DFT-r2SCAN predicts that VTaO₅ (Pnma, no. 62) (under biaxial strain of -3.6% in the (001) plane) has a longest V–X distance (X = first-shell neighbor) of 1.726 Å and a lattice strain Δd/d_0 of the (001) planes of 4.269 %.
DFT-PBEsol predicts that Ti3VO8 (Cmmm) (-1.2% biaxial strain in the (001) plane) has a longest V–X distance (X = first-shell neighbor) of 1.914 Å and a lattice strain Δd/d_0 of the (001) planes of 0.887 %.
DFT-PBE gives V₂MgO₄ (Imma, no. 74) a longest V–X distance (X = first-shell neighbor) of 2.060 Å.
DFT-PBE predicts that VMoC₂ (Pmma, no. 51) (under biaxial strain of +0.5% in the (010) plane) has a longest V–X distance (X = first-shell neighbor) of 2.155 Å and a lattice strain Δd/d_0 of the (010) planes of -0.303 %.
DFT-r2SCAN gives V₂HgP₄O₁₄ (P1̄, no. 2) (under biaxial strain of -2% in the (010) plane) a longest V–X distance (X = first-shell neighbor) of 2.067 Å.
DFT-PBEsol gives VTiGe₄ (F222, no. 22) (under biaxial strain of -1.6% in the (001) plane) a longest V–X distance (X = first-shell neighbor) of 2.782 Å and a lattice strain Δd/d_0 of the (001) planes of 0.828 %.
DFT-PBEsol gives VSe (Cmcm, no. 63) a longest V–X distance (X = first-shell neighbor) of 2.568 Å.
DFT-PBEsol gives GaVS4 (Cmcm) (+1.6% biaxial strain in the (001) plane) a longest V–X distance (X = first-shell neighbor) of 2.241 Å and a lattice strain Δd/d_0 of the (001) planes of -0.674 %.
DFT-PBEsol predicts that V₃TaO₈ (Amm2, no. 38) has a longest V–X distance (X = first-shell neighbor) of 2.026 Å.
DFT-PBE gives Co₂VTiSi₂ (Pmn2₁, no. 31) a longest V–X distance (X = first-shell neighbor) of 2.833 Å.
DFT-PBEsol gives V₂SrP₄O₁₄ (P1̄, no. 2) a longest V–X distance (X = first-shell neighbor) of 2.086 Å.
DFT-PBE predicts that a sheet of HfVS₂Se₂ (+1% in-plane biaxial strain) (remark: doubtful) has a longest V–X distance (X = first-shell neighbor) of 2.573 Å.